Simulation summary

Q: What does r²SCAN+rVV10 give for the reaction C-H* + RuO4 → C-(RuO4·H)* on OCH₃-functionalized α-cristobalite SiO₂(101) (4.9 groups nm⁻²) (1.63 nm² surface unit cell)?
A: The H-O distance at the transition state (a bond that the reaction forms) is 1.17 Å, the O-C distance at the transition state (a bond that the reaction forms) is 2.46 Å, the C-H distance at the transition state (a bond that the reaction breaks) is 1.40 Å, the lower bound on the transition state's imaginary frequency is 786 cm-1 and the zero-point correction to the transition-state energy (relative to the separated reactants) is -0.10 eV.